SiCl3(ads) → SiCl2(ads) + Cl(ads) on Si-terminated NbSi2(10-12)
functional: RPBE//rev-vdW-DF2
remark: not checked against measurements
reaction energy (each species adsorbed separately): -0.44 eV

Cl loss from adsorbed MoO2(NH3)Cl to give MoO2(NH3)* and Cl* on β-Mo2N(001) with Mo/N termination
functional: r²SCAN+rVV10//rev-vdW-DF2
remark: this method puts whole depositions too far uphill
reaction energy (each species adsorbed separately): -0.33 eV

a-WO3 surface (4.1 OH nm⁻²) representing the native oxide of tungsten, reaction O-H* + MoO2Br2 → O-MoOBr2(OH)*, slab cell with a surface area of 1.46 nm²
functional: ωB97M-V//r²SCAN+rVV10
remark: not checked against measurements; includes a surface proton's move; one patch of a glass that a learned potential made
reaction energy (from the separated reactants to the adsorbed products, with the surface annealed): -0.51 eV

CH3C(O)CHCHCHCH* + O* → CH3C(O)CHCHCHC* + OH* on Rh(211)
functional: RPBE//rev-vdW-DF2
remark: not checked against measurements
reaction energy (each species adsorbed separately): -0.75 eV

*CH3C(C)CH2 → *CH3C(C)CH + *H over Mo(110)
functional: optB88-vdW//rev-vdW-DF2
remark: not checked against measurements
reaction energy (each species adsorbed separately): -0.46 eV

amorphous Si3N4 bearing 4.3 fluorine atoms and 4.3 NH groups per square nanometer, reaction N-H* + HfCl4 → N-HfCl3* + HCl, slab cell with a surface area of 1.16 nm²
functional: HSE06-D3(BJ)//r²SCAN+rVV10
remark: not checked against measurements; its edge-sharing tetrahedra may be unusually reactive; one patch of a glass that a learned potential made; the slab has a lower form
reaction energy (from the separated reactants to the adsorbed products): -0.24 eV
reaction energy (from the separated reactants to the separated products): 0.11 eV
desorption energy of the gaseous product: 0.35 eV

clean TiN(100), reaction MoF6 → MoF5* + F* at a full inhibitor layer of acetylacetone (enol) (bound by Hacac → C5H7O2* + ½ H2; 3.4 per nm²), less one molecule per cell,, slab cell with a surface area of 1.78 nm²
functional: r²SCAN+rVV10
remark: not checked against measurements; other bonds change too
reaction energy (from the separated reactants to the adsorbed products): -4.60 eV

clean W(110) surface, reaction MoO2Cl2 → MoOCl2* + O* at a full inhibitor layer of 3-hexyne (bound by hexyne → C6H9* + ½ H2; 3.4 per nm²), slab cell with a surface area of 1.48 nm²
functional: rev-vdW-DF2//r²SCAN+rVV10
remark: not checked against measurements
reaction energy (from the separated reactants to the adsorbed products): -2.80 eV

methylated a-SiO2 (SiOCH model) with 2.8 Si-CH3 and 1.4 OH per nm², reaction [C4H11O3Si]* + Ru(tmm)(CO)3 → [C4H11O3Si]Ru(tmm)(CO)2* + CO (Ru(tmm)(CO)3 = tricarbonyl(trimethylenemethane)ruthenium) at a full inhibitor layer of butyltrihydroxysilane (bound by Si(nBu)(OH)3 → SiC4H11O3* + H*; 2.8 per nm²), less one molecule per cell,, slab cell with a surface area of 1.45 nm²
functional: r²SCAN+rVV10
remark: not checked against measurements; one patch of a glass that a learned potential made; the slab may have a lower form
reaction energy (from the separated reactants to the adsorbed products): 0.77 eV
reaction energy (from the separated reactants to the separated products): 0.89 eV

reaction Si(CH3)(N(C(CH3)(NCH3))(CH3))* → SiN(C(CH3)(NCH3))(CH3)* + CH3* on Cu(111)
functional: RPBE//rev-vdW-DF2
remark: not checked against measurements
reaction energy (each species adsorbed separately): 0.73 eV

*NH3 → *NH2 + *H on Ru(0001) predosed with oxygen to 7.9 atoms nm⁻², lateral cell area: 1.02 nm²
functional: rev-vdW-DF2
remark: not checked against measurements
reaction energy (each species adsorbed separately): 0.78 eV

reaction CH2OH(a) → HCHO(a) + H(a) on RhSi(011) in the MnP structure with Si termination (axes b < a < c)
functional: rev-vdW-DF2
remark: not checked against measurements
reaction energy (each species adsorbed separately): -0.45 eV

reaction MoCl5* + SiH3* → MoCl4* + SiH3Cl* on Si-terminated hexagonal MoSi2(10-11)
functional: rev-vdW-DF2
remark: this method puts whole depositions too far uphill; the surface itself rearranges
reaction energy (each species adsorbed separately): 0.42 eV

otherwise adsorbate-free Ge(001)-(2×1), reaction BH* → B* + H* (decomposition of an adsorbed fragment; the group's H moves to a surface Ge atom that is two bonds from its site) bridging the two atoms of one dimer (Ge and Ge), lateral cell area of 2.56 nm²
functional: RPBE//r²SCAN+rVV10
remark: not checked against measurements
reaction energy: 0.27 eV

otherwise H-passivated Si(110) surface, reaction SiH2(g) → SiH2* (addition to dangling bonds; the Si atom bridges the two sites) at two bonded surface atoms (bare Ge and bare Ge), lateral cell area of 1.25 nm²
functional: HSE06-D3(BJ)//r²SCAN+rVV10
remark: not checked against measurements; a structure isn't fully relaxed
reaction energy (from the separated reactants to the product): -2.98 eV

surface reaction Ta(CH3O)* + H* → Ta* + CH3OH* on the Al-terminated Al3Ta(110) surface
functional: optB88-vdW//rev-vdW-DF2
remark: this method puts whole depositions too far uphill
reaction energy (each species adsorbed separately): 1.45 eV